[DFT (PBEsol)] CoCu2Ni2 (space group P-3m1, No. 164): elastic stiffness c13 = 113.8 GPa, elastic stiffness c33 = 373.0 GPa, elastic stiffness c44 = 70.18 GPa, maximum site-projected spin moment = 1.712 Bohr magnetons, polycrystalline Poisson's ratio ν (Hill average) = 0.312, speed of sound (longitudinal, polycrystalline) = 5.833 km/s
[BEEF-vdW] LaCrF6 (space group Fm-3m), neutral Cu interstitial, 32-atom cell: calculated HOMO-LUMO energy gap ΔE_HL = 0.808 eV
[DFT-LDA] Ag3Pd (space group P63/mmc, No. 194), substitutional Pt impurity at the Ag site, 1 in 18 (remark: doubtful: it includes the strain energy of another functional's geometry): substitution energy = 0.17 eV
[hybrid DFT (HSE06)] Ga4N6ScY (space group C2/m, No. 12) (remark: doubtful: the cell and its end members may not have kept one structure): ΔE_mix vs. C2/m Y5ScN6 and C2/m Ga5ScN6 = 66.20 meV/atom